{"formula": "SrCaNF", "sg": "R3m", "case": "(11-20) surface, 10.8 Å film", "xc": "sX-LDA", "electron affinity [eV]": 1.86}